Computed values

Crystal; Symmetry; Case; Functional; Density of states within about 0.4 eV of the Fermi energy [states/eV per atom]
ZrTa₂Ir₂Ga₂; No. 166; neutral iridium vacancy, 28-atom supercell; HSEsol; 0.393